formula, space group, case, functional, remark, result
(010)-oriented SnCsF2Br surface, Cm, 10.7 Å thin film, HSE12s, -, ionization potential 6.2 eV
SnPt4Ca2Si3, P-4m2, "V_Ca[0] defect, 30-atom cell, μi = μi(pure element)", BLYP, doubtful: it includes the strain energy of another functional's geometry, formation energy 2.8 eV
hexagonal tungsten disilicide, P6_222, "Er_W defect, substitution level 1/9", GGA-PBEsol, -, lattice constant a 4.661 Å; lattice constant c 6.549 Å; mean distance from the doped site to its 10 nearest neighbours 2.675 Å; change in volume per atom 2.690 %
La10In3Sb3, P-62m, -, r2SCAN+rVV10, -, density of states within about 0.4 eV of the Fermi level 1.026 states/eV per atom
Sc3PtGa5, P-62m, -, r²SCAN, -, formation energy -0.9 eV/atom
Ga7AlSe8, P3m1, "neutral Ga vacancy (site 7 of 7), 48-atom cell", r2SCAN+D3(BJ), -, mean outward shift of the defect site's first shell of neighbours -0.600 Å; largest shift of a host atom 1.194 Å
Ga2MgSe2Te2, P1, "V_Ga[0] defect (site 1 of 2), cell size N_atoms = 35", r²SCAN, -, mean outward shift of the defect site's first shell of neighbours -0.463 Å; largest shift of a host atom 0.969 Å
Mg4Zn4S5Te3, P3m1, "Br substituting for Te (site 3 of 3), 1 in 9", HSE, -, theoretical widest gap near the Fermi level 0.770 eV; theoretical gap between filled and empty levels 0.000 eV